First-principles data

crystal  system  functional  remark  result
the reactant complex of the gas-phase protolysis MoCl4 + HN(CH3)2 → Mo(N(CH3)2)Cl3 + HCl  triplet  PW6B95-D3(BJ)//ωB97X-D3(BJ)  not checked against measurements  enthalpy at 298 K relative to the separated reactants -114.4 kJ/mol
wurtzite Al0.75Sc0.25N with Hf on 6.25% of the cation sites and compensating vacancies on 2.08% of the cation sites  (0001) film at 0% biaxial strain, one quasi-random Al32Sc12Hf3N48 cell  r²SCAN  the same calculation in r2SCAN+rVV10 missed its lab check  optical permittivity perpendicular to c 4.96; optical permittivity along c 5.26